First-principles data

Y2C3 [I-43d] (-3% uniaxial strain along [110], other dimensions held) was studied in r2SCAN (remark: doubtful: the cells may differ in a second way, such as a distortion that only some of them made, so their differences needn't come from the stated change), where its shortest center-to-vertex distance in the Y coordination polyhedron equals 2.439 angstrom.